When AlMoV$_{4}$ [P4/mmm] is calculated with PET-MAD-S 1.6 (machine-learned potential), the enthalpy of formation is -0.13 eV/atom.

We ran r2SCAN on Pt$_{3}$SrZn$_{2}$ [P6/mmm] and found that its enthalpy of formation is -0.83 eV/atom.

When BHg$_{2}$KS$_{2}$Se$_{2}$ [Pmn2$_{1}$] is calculated with PBEsol, the enthalpy of formation is -0.42 eV/atom.

We ran MS-B86bl on GeInMg$_{2}$Sr [I4mm] (remark: doubtful: it includes the strain energy of another functional's geometry) and found that its enthalpy of formation is -0.40 eV/atom.

When BaSr2WO6 [C2/m] is calculated with PBEsol, the enthalpy of formation is -2.73 eV/atom.

When AlGeV$_{6}$ [Pm$\bar{3}$] is calculated with r²SCAN+rVV10, the enthalpy of formation is -0.29 eV/atom.

When AlTi$_{2}$Zr$_{3}$ [P4/mmm] is calculated with HSE06, the enthalpy of formation is -0.08 eV/atom.

We ran AM05 on zinc metavanadate [C2] (remark: doubtful: it includes the strain energy of another functional's geometry) and found that its enthalpy of formation is -2.10 eV/atom.

We ran PET-MAD-S 1.6 (machine-learned potential) on As$_{2}$Hg [Fmmm] and found that its enthalpy of formation is 0.34 eV/atom.

When NbGeAs [I4mm] is calculated with LDA, the enthalpy of formation is -0.45 eV/atom.

When In$_{3}$PSeTe$_{3}$Zn [P1] is calculated with PET-MAD-S 1.6 (machine-learned potential), the enthalpy of formation is -0.53 eV/atom.

When Pt$_{2}$S$_{5}$SeZr [Cm] is calculated with LDA, the enthalpy of formation is -0.89 eV/atom.

When AsCdPd$_{5}$ [P4/mmm] is calculated with MS-PBEl, the enthalpy of formation is -0.41 eV/atom.

When PtRb$_{2}$S$_{2}$ [Immm] is calculated with WC, the enthalpy of formation is -1.05 eV/atom.

We ran HSE06 on NNiSiSr [P4/nmm] (remark: doubtful: it includes the strain energy of another functional's geometry) and found that its enthalpy of formation is -0.79 eV/atom.

When AlIn$_{5}$P$_{6}$ [P$\bar{3}$1m] is calculated with PBEsol, the enthalpy of formation is -0.01 eV/atom.

When In2GaAsSb2 [P3m1] is calculated with SG4, the enthalpy of formation is -0.06 eV/atom.

We ran LDA on Mg$_{3}$S$_{2}$Se [Immm] and found that its enthalpy of formation is -1.49 eV/atom.

When Al2Ga2NAs3 [Pmm2] is calculated with PBEsol, the enthalpy of formation is -0.32 eV/atom.

When BaIr [P63/mmc] is calculated with PET-OMAD-S (machine-learned potential), the enthalpy of formation is -0.11 eV/atom.

When Sc2Te2S [R-3m] is calculated with HSE06+D3(BJ), the enthalpy of formation is -1.68 eV/atom.

We ran PBEsol on Ga$_{3}$In$_{4}$N$_{7}$ [R3m] and found that its enthalpy of formation is -0.17 eV/atom.

When H$_{2}$HfSe [R3m] is calculated with r2SCAN, the enthalpy of formation is -0.87 eV/atom.

When GaBiS4 [Cmmm] is calculated with PBEsol, the enthalpy of formation is -0.05 eV/atom.